First-principles data

compound & case & functional & result \\
\hline
gaseous InF3(NHMe2) & - & PBE0-D3(BJ) & In-F distance (centre to ligand) 1.954 Å; In-N distance (centre to ligand) 2.251 Å; intrinsic atomic orbital charge on the central In 1.59 e; Bader charge on the central In 2.04 e \\
gaseous InF2(OH)⁺ & doublet, cation of: difluoro(hydroxo)indium & ωB97X-D3(BJ) & In-F distance (center to ligand) 1.864 Å; In-O distance 2.281 Å; F-In-F angle 165 degrees; F-In-O angle 97 degrees \\
gaseous InFCl2 & - & PBE0-D3(BJ) & In-F distance (centre to ligand) 1.927 Å; In-Cl distance (centre to ligand) 2.287 Å; intrinsic atomic orbital charge on the central In 1.26 e; Bader charge on the central In 1.77 e \\
post-reactive complex for InF3 + SiH4 → In(SiH3)F2 + HF (silylation, gas phase) & singlet & ωB97X-D3(BJ) & In-F distance (bond that the reaction breaks) 2.34 Å; In-F Mayer bond order (bond that the reaction breaks) 0.27; H-Si distance (bond that the reaction breaks) 4.15 Å; H-Si Mayer bond order (bond that the reaction breaks) 0.00; In-Si distance (bond that the reaction forms) 2.51 Å; In-Si Mayer bond order (bond that the reaction forms) 0.96 \\
gaseous InF3 & name: indium trifluoride & ωB97X-D3(BJ) & In-F distance (center to ligand) 1.921 Å; F-In-F angle 120 degrees \\
gaseous [InFCl2]2 & - & PBE0-D3(BJ) & In-F distance (centre to ligand) 2.104 Å; In-Cl distance (centre to ligand) 2.283 Å; intrinsic atomic orbital charge on the central In 1.23 e; Bader charge on the central In 1.82 e; distance between the two central atoms 3.322 Å \\
gaseous InF(OH)2 & name: fluorodihydroxoindium & ωB97X-D3(BJ) & In-F distance 1.955 Å; In-O distance (center to ligand) 1.955 Å; F-In-O angle 116 degrees; O-In-O angle 128 degrees \\
the gas-phase ligand exchange InF3 + AlH(CH3)2 → InHF2 + Al(CH3)2F & - & ωB97X-D3(BJ) & In-F distance (reacting bond in the first reactant) 1.92 Å; In-F Mayer bond order (reacting bond in the first reactant) 0.91; Hirshfeld charge on the In in the first reactant 0.99 e; Al-H distance (reacting bond in the second reactant) 1.59 Å; Al-H Mayer bond order (reacting bond in the second reactant) 0.94; Hirshfeld charge on the Al in the second reactant 0.55 e \\
the gas-phase insertion InF3 + SiH2 → In(SiH2F)F2 & - & ωB97X-D3(BJ) & In-F distance (reacting bond in the first reactant) 1.92 Å; In-F Mayer bond order (reacting bond in the first reactant) 0.91; Hirshfeld charge on the In in the first reactant 0.99 e \\
insertion reaction InF3 + SiCl2 → In(SiCl2F)F2 in the gas phase & - & ωB97X-D3(BJ) & In-F distance (reacting bond in the first reactant) 1.92 Å; In-F Mayer bond order (reacting bond in the first reactant) 0.91; Hirshfeld charge on the In in the first reactant 0.99 e \\
pre-reactive complex for the protonolysis reaction InF3 + N2H4 → In(NH2NH)F2 + HF in the gas phase & singlet & ωB97X-D3(BJ) & In-F distance (bond that the reaction breaks) 1.96 Å; In-F Mayer bond order (bond that the reaction breaks) 0.77; H-N distance (bond that the reaction breaks) 1.02 Å; H-N Mayer bond order (bond that the reaction breaks) 0.97; In-N distance (bond that the reaction forms) 2.26 Å; In-N Mayer bond order (bond that the reaction forms) 0.48 \\
product complex for the gas-phase protonolysis reaction InF3 + HCl → InClF2 + HF & singlet & ωB97X-D3(BJ) & In-F distance (bond that the reaction breaks) 2.30 Å; In-F Mayer bond order (bond that the reaction breaks) 0.28; H-Cl distance (bond that the reaction breaks) 3.92 Å; H-Cl Mayer bond order (bond that the reaction breaks) 0.00; In-Cl distance (bond that the reaction forms) 2.27 Å; In-Cl Mayer bond order (bond that the reaction forms) 1.09 \\